Computed values

[SevenNet-0 (machine-learned potential)] Pb4S2SeTe (space group No. 47): formation energy = -0.5 eV per atom
[r2SCAN+rVV10] B6P3AsSb2 (space group No. 6) (remark: doubtful: it includes the strain energy of another functional's geometry): formation energy = 0.0 eV per atom